Computed values

compound & space group & method & remark & onset of direct absorption at 1 per μm [eV] & calculated onset above band gap [eV] & onset of direct absorption at 10 per μm [eV] & direct absorption at 589 nm [per μm] & efficiency of an ideal solar cell 0.5 μm thick by direct absorption [%] \\
\hline
NaSmP₄O₁₂ & P2₁/c & r2SCAN shifted to the HSE06 gap & 4f levels left out & 8.14 & 0.44 & 8.45 & 0.00 & 0.0 \\
CsIOF₄ & Pnma & r2SCAN shifted to the HSE06 gap & - & 6.76 & 0.12 & 6.83 & 0.00 & 0.0 \\
C₅H₁₂BrNO & P2₁/m & r2SCAN+rVV10 shifted to the HSE06 gap & - & 6.36 & 0.06 & 6.49 & 0.00 & 0.0 \\
K2SmP2S7 & C2 & r2SCAN+rVV10 shifted to the HSE06 gap & 4f levels left out & 3.64 & 0.32 & 4.12 & 0.00 & 1.0 \\